First-principles data

[PBEsol0] Sn2SrBaF12 (space group R-3m): calculated minimum direct energy gap = 7.982 eV
[evGW@r2SCAN] Zn4Cd4Se7Te (space group Pmm2), +3% shear strain between [001] and [100]: calculated minimum direct energy gap = 1.635 eV
[DFT-r2SCAN] Hf3TiO8 (space group R-3m): calculated minimum direct energy gap = 2.420 eV
[GW (G0W0@HSE06)] CdMgS2 (space group P3m1): calculated minimum direct energy gap = 3.744 eV
[DFT-PBEsol] PdTl2F3I (space group Amm2), on the lattice of Cs2PdF3I: calculated minimum direct energy gap = 0.679 eV
[DFT-PBEsol] thallium nitrite (space group P3121), -1.2% biaxial strain in the (0001) plane: calculated minimum direct energy gap = 1.310 eV
[TM] KPtO6I (space group P312): calculated minimum direct energy gap = 2.425 eV
[DFT-HSE06] HfBa2GeO6 (space group P4/mmm): calculated minimum direct energy gap = 4.897 eV, median photon energy of the optical transitions = 11.34 eV
[DFT (LDA)] PdKCsSe2 (space group Imm2): calculated minimum direct energy gap = 1.287 eV
[DFT-HSE06] CdSnSe2 (space group P3m1), on the lattice of PbCdSe2: calculated minimum direct energy gap = 1.359 eV
[HSE06+D3] S (space group C2/c), at 1.5 GPa: calculated minimum direct energy gap = 2.831 eV
[DFT-PBEsol] Cs2HfClBr5 (space group I4mm): calculated minimum direct energy gap = 3.176 eV
[HSE06+D3(BJ)] C10H12N2O8S2 (space group P-1), at 2 GPa: calculated minimum direct energy gap = 5.054 eV
[HSE06@PBE] Al5InN6 (space group P3m1), -3% biaxial strain in the (0001) plane, other dimensions held: calculated minimum direct energy gap = 2.492 eV
[DFT (LDA)] C20H8N2S4 (space group P21), at 6 GPa: calculated minimum direct energy gap = 1.419 eV
[DFT-HSE06] Ag5SbO4Te (space group P4/nmm): calculated minimum direct energy gap = 1.135 eV